First-principles data

An ordered monolayer of the alkyne C10H18 (Ge-H* + R-C≡CH → Ge-CH=CHR*, R = octyl) on H–Ge(111) (one H on each surface Ge) (grafting density 3.61 molecules/nm², 1 per simulation cell) was studied in r2SCAN+rVV10 on rev-vdW-DF2 geometries (remark: this kind of calculation missed its lab check; such changes were mostly too negative), where its change in work function on coating (the step in the vacuum level, with no band bending) equals -0.88 eV.
Within rev-vdW-DF2, the band of the Si-O stretch of O bonded to In and Si (one mode per cell) at the reacting site after the step In-O-H* + HfCl4 → In-O-HfCl3* + HCl (earlier: InMe3 binds at O-H and loses Me as CH4, then H2O replaces the grafted group's Me with OH, releasing CH4 (twice)) on low-cristobalite SiO<sub>2</sub>(101) (single-silanol coverage: 4.9 nm⁻²) (1.6 nm² surface cell) (remark: not checked against measurements; the product may have lower forms) is found to have an infrared intensity (per cell, field normal to the surface) of 170 km/mol.
Within r2SCAN with half a core hole, an O atom (neighbours Ga at 1.84 Å (which has 4 O), Zn at 2.00 Å (4 O), In at 2.07 Å (6 O)) in amorphous In-Ga-Zn oxide (In:Ga:Zn = 1:2:1) (defect-free, quenched sample 6, 1 eV broadening, energy scale calibrated to ZnO's measured peak) (remark: such values missed their lab check; a learned potential made the glass) is found to have a peak energy of the O K-edge absorption (5th of 5 peaks) of 545.9 eV.
Substitutional Tc on the Ga site in IGZO (InGaZnO4) (space group No. 10) (Ga and Zn ordered in rows, charge +1, spin 3/2, about Cs symmetry, nucleus: In with 6 O at 2.13 to 2.23 Å, 3.66 Å from the atom with the most spin, mean of 2 alike) was studied in HSE (remark: the isotropic part lacks core polarization), where its principal ¹¹⁵In hyperfine value (smallest in size) equals 17.7 MHz, its principal ¹¹⁵In hyperfine value (middle in size) equals 17.9 MHz and its principal ¹¹⁵In hyperfine value (largest in size) equals 21.8 MHz.
Within PBEsol on r2SCAN geometries, Li impurity in TaN (tantalum nitride) (space group P-62m) (chemical-potential range limited by precipitation of the pure elements or by vacancies forming spontaneously, without other compounds as competing phases) (remark: the same calculation in r2SCAN missed its lab check; may not be converged with the cell's size; this route is in doubt) is found to have an equilibrium activation energy of diffusion by Ta vacancies, from its most stable site (Ta-rich) of 7.64 eV and an equilibrium activation energy of diffusion by Ta vacancies, from its most stable site (N-rich) of 4.95 eV.
S diffusion along the coincidence interface of Mo(110) with Ti-terminated TiN(111) (14:13 heterointerface supercell, azimuthal angle 0.8°, misfit strain of 0.2% and -2.7% accommodated in TiN) was studied in r²SCAN (remark: this method missed its lab check; an idealized interface), where its migration barrier of the S interstitial or interstitialcy (along [-111]) equals 2.45 eV and its migration barrier of the S interstitial or interstitialcy (along [1-12]) equals 2.45 eV.
An O atom (bonded to 2 Ga and 1 Zn; 2.79 Å from the defect) at an O vacancy (charge +2; the missing O was bonded to 2 Ga and 1 Zn; nearest metals Ga at 1.9 Å, Zn at 2.6 Å, Ga at 2.6 Å, Ga at 3.3 Å and Zn at 3.4 Å) in amorphous In-Ga-Zn-O (In:Ga:Zn = 1:3:2) was studied in LAK on r2SCAN geometries (remark: such values missed their lab check; a learned potential made the glass), where its quadrupole coupling C_Q of ¹⁷O equals 4.82 MHz.
Within harmonic transition-state theory on rev-vdW-DF2, bond scission in Mo(C<sub>6</sub>H<sub>6</sub>)<sub>2</sub>* to give Mo(C<sub>6</sub>H<sub>6</sub>)* and C<sub>6</sub>H<sub>6</sub>* on Mo(110) with a pre-existing NH adlayer of density 9.1 nm⁻² (supercell area of 1.75 nm²) (remark: this method missed its lab check on clean surfaces' barriers; the layer has a lower arrangement that the search missed; the barrier may be too high, as the path starts above the reactants' lowest state; the saddle has no imaginary mode on a rigid slab; any barrier to entering the layer is left out; DFT didn't follow the whole path; may be too fast, as any rise to the separated fragments isn't counted) is found to have a log10 of the reaction probability per collision from the gas (300 °C, if the layer doesn't block it) of -2.8.
Within r²SCAN, Ga on Al's site near the interface of amorphous Al2O3 on amorphous InGaZnO4 (1.3 Å into the amorphous Al2O3 from interface 2, at a site bonded to 4 O, Fermi level at the VBM of amorphous InGaZnO4, against α-Ga and fcc Al) (remark: one site in one model; not checked against measurements) is found to have a formation energy (charge 0) of 3.00 eV.
The reaction HCl(g) → HCl(surface, split or whole) on GaN(10-10) (one NH<sub>2</sub> per top Ga, one H per top N) after HCl adsorption of 8.1 nm⁻² (0.99 nm² supercell) was studied in rev-vdW-DF2//r2SCAN+rVV10 (remark: not checked against measurements), where its mean reaction energy (from zero up to this coverage) equals -1.39 eV and its mean reaction energy (from 6.1 per nm² up to this coverage) equals -1.35 eV.
Within rev-vdW-DF2//r2SCAN+rVV10, the reaction N(g) → N(surface) on Ir(100) + 0.9 N/nm² (adsorbed on the bare surface) (1.18 nm² supercell) (remark: r2SCAN+rVV10 missed its lab check) is found to have a mean reaction energy (from zero up to this coverage) of -5.36 eV.
Within r²SCAN, an O atom (bonded to 3 In at 2.05 to 2.21 Å) in amorphous In-Zn mixed oxide with a molar In-to-Zn ratio of 2:1 (defect-free, melt-quenched sample 3) (remark: such values missed their lab check; a learned potential made the glass) is found to have a quadrupole coupling C_Q of ¹⁷O of 2.87 MHz and a field-gradient asymmetry η of 0.86.
the gas-phase reaction Ti(NCO)(OMe)3 → Ti(OMe)3 + NCO was studied in a collision-limit estimate on ωB97M-V//PBE0-D3(BJ) (remark: not checked against measurements), where its log10 of an upper bound on the high-pressure rate constant in s⁻¹ (200 °C) equals -25.7, its log10 of an upper bound on the high-pressure rate constant in s⁻¹ (300 °C) equals -17.8 and its log10 of an upper bound on the high-pressure rate constant in s⁻¹ (400 °C) equals -12.2.
Oxygen-site selenium (Se<sub>O</sub>) in monoclinic zirconia (space group P2<sub>1</sub>/c) (charge +1, spin 1/2, on the O site with 3 Zr at a mean 2.09 Å, about C1 symmetry, nucleus: O with 4 Zr at 2.14 to 2.36 Å, 2.96 Å from the atom with the most spin) was studied in HSE (remark: this charge is never the stable one), where its principal ¹⁷O hyperfine value (smallest in size) equals -6.56 MHz, its principal ¹⁷O hyperfine value (middle in size) equals -6.70 MHz, its principal ¹⁷O hyperfine value (largest in size) equals -14.8 MHz and its core-polarization part of the isotropic ¹⁷O hyperfine coupling equals 2.04 MHz.
A defect pair of silicon-site aluminum and carbon-site boron (Al<sub>Si</sub>–B<sub>C</sub>) in β-silicon carbide (3C polytype, charge -1, spin 1/2, about C3v symmetry, nucleus: Si with 4 C at 1.86 to 1.90 Å, 4.89 Å from the atom with the most spin, mean of 3 alike) was studied in PBEsol on HSE06 geometries (remark: the isotropic part lacks core polarization), where its isotropic ²⁹Si hyperfine coupling a equals -6.55 MHz and its axial ²⁹Si hyperfine coupling b (A∥ = a + 2b) equals -1.51 MHz.
an additional S atom in a-TiN (averaged over structural models, ZPE neglected) was studied in r²SCAN (remark: not checked against measurements; a site's energy may be too low, if the glass itself settled; a most stable site has a host atom moved to another place, and a lower one may have been missed; an unconverged hop may be higher; one hop may have a higher saddle; for H in metallic glasses such barriers are mostly above the measured ones; a learned potential made the glass), where its activation energy of diffusion equals 4.95 eV.